First-principles data

When a HfGe2 contact to GaAs (001) is calculated with r²SCAN, the interfacial energy σ is 0.0797 J m-2.
When a Ti5Si3 contact to In2AsP (001) is calculated with r²SCAN, the interfacial energy σ is 0.0365 J m-2.
When a ZrSi contact to InAlAs2 (001) is calculated with r²SCAN, the interfacial energy σ is 0.560 J m-2.
We ran r²SCAN on Ta on AlSb(110) and found that its interfacial energy σ is 0.889 J m-2.